First-principles data

FrNa3Li12Ge4O16 [I4/m] | r2SCAN | average Bader charge of Fr: 0.85 e | average Bader charge of Na: 0.88 e | average Bader charge of Li: 0.89 e | average Bader charge of Ge: 2.36 e | average Bader charge of O: -1.48 e
LaAg$_{2}$SnSi [I4mm] | r2SCAN | average Bader charge of La: 1.53 e | average Bader charge of Ag: -0.36 e | average Bader charge of Sn: -0.42 e | average Bader charge of Si: -0.39 e
C4H14Li2O12P4 [C2/c] | r2SCAN+rVV10 | average Bader charge of Li: 0.90 e | average Bader charge of H: 0.32 e | average Bader charge of C: -0.69 e | average Bader charge of P: 3.67 e | average Bader charge of O: -1.52 e
CaSb$_{2}$F$_{12}$ [P$\bar{1}$] | r2SCAN+rVV10 | average Bader charge of Ca: 1.73 e | average Bader charge of Sb: 3.40 e | average Bader charge of F: -0.71 e
Sr$_{2}$Ag$_{4}$GaAl$_{3}$ [P$\bar{4}$m2] | r2SCAN | average Bader charge of Sr: 1.39 e | average Bader charge of Ag: -1.32 e | average Bader charge of Ga: -0.11 e | average Bader charge of Al: 0.87 e
MgInVS$_{4}$ [Imma] | r2SCAN | average Bader charge of Mg: 1.68 e | average Bader charge of In: 1.47 e | average Bader charge of V: 1.60 e | average Bader charge of S: -1.19 e
Mg$_{30}$CoTiO$_{32}$ [P4/mmm] | r2SCAN+U | average Bader charge of Mg: 1.74 e | average Bader charge of Co: 0.72 e | average Bader charge of Ti: 1.97 e | average Bader charge of O: -1.72 e
Sr5CaAl2O8F2 [Fmm2] | r2SCAN | average Bader charge of Sr: 1.60 e | average Bader charge of Ca: 1.60 e | average Bader charge of Al: 2.53 e | average Bader charge of O: -1.62 e | average Bader charge of F: -0.87 e
La$_{4}$Sb$_{2}$N$_{2}$Se [C2/m] | r2SCAN+rVV10 | average Bader charge of La: 1.74 e | average Bader charge of Sb: -1.14 e | average Bader charge of N: -1.67 e | average Bader charge of Se: -1.35 e
C$_{16}$H$_{16}$HgN$_{2}$O$_{8}$S$_{2}$ [P$\bar{1}$] | r2SCAN+rVV10 | average Bader charge of N: 0.88 e | average Bader charge of H: 0.10 e | average Bader charge of Hg: 0.90 e | average Bader charge of C: 0.07 e | average Bader charge of O: -0.73 e | average Bader charge of S: 0.22 e
ScCu$_{3}$Zn$_{9}$ [C2/m] | r2SCAN | average Bader charge of Sc: 1.56 e | average Bader charge of Cu: -0.32 e | average Bader charge of Zn: -0.07 e
Y2Ge9 [Pmmn] | r2SCAN | average Bader charge of Y: 1.67 e | average Bader charge of Ge: -0.37 e
Bi2MoO6 [Cmce] | r2SCAN | average Bader charge of Bi: 2.01 e | average Bader charge of Mo: 2.90 e | average Bader charge of O: -1.15 e
LiNb$_{2}$B$_{6}$ [P6/mmm] | r2SCAN | average Bader charge of Li: 0.87 e | average Bader charge of Nb: 1.51 e | average Bader charge of B: -0.65 e
UGeTe [I4/mmm] | r2SCAN | average Bader charge of U: 1.56 e | average Bader charge of Ge: -0.65 e | average Bader charge of Te: -0.92 e
Nb$_{2}$VIr$_{9}$ [P4/mmm] | r2SCAN | average Bader charge of Nb: 1.67 e | average Bader charge of V: 1.42 e | average Bader charge of Ir: -0.53 e
ScMgAuZn [F$\bar{4}$3m] | r2SCAN | average Bader charge of Sc: 1.54 e | average Bader charge of Mg: 1.57 e | average Bader charge of Au: -2.20 e | average Bader charge of Zn: -0.92 e
LaScSi [I4/mmm] | r2SCAN | average Bader charge of La: 1.21 e | average Bader charge of Sc: 1.01 e | average Bader charge of Si: -2.22 e
KIn$_{2}$Br$_{3}$ [I4/mmm] | r2SCAN+rVV10 | average Bader charge of K: 0.84 e | average Bader charge of In: 0.71 e | average Bader charge of Br: -0.75 e
TiNb6Mn2 [C2/m] | r2SCAN | average Bader charge of Ti: 1.00 e | average Bader charge of Nb: 0.02 e | average Bader charge of Mn: -0.55 e
Y$_{2}$Pt$_{5}$Cu$_{2}$Ga [P4/mbm] | r2SCAN | average Bader charge of Y: 1.85 e | average Bader charge of Pt: -0.87 e | average Bader charge of Cu: 0.04 e | average Bader charge of Ga: 0.60 e
Tb$_{3}$Ru$_{4}$Si$_{12}$ [Cmce] | r2SCAN | average Bader charge of Tb: 1.62 e | average Bader charge of Ru: -1.10 e | average Bader charge of Si: -0.04 e
As$_{3}$P [Pmm2] | r2SCAN | average Bader charge of As: 0.07 e | average Bader charge of P: -0.22 e
Mg2Ni3Si2 [Pmma] | r2SCAN | average Bader charge of Mg: 1.61 e | average Bader charge of Ni: -0.80 e | average Bader charge of Si: -0.41 e